DFT results

* matlockite-type PbBrF: PBE, Reuss's bound, as under hydrostatic pressure bulk modulus B 3 GPa
* K3YF6 (P21/c): revPBE E$_f$ -3.25 eV per atom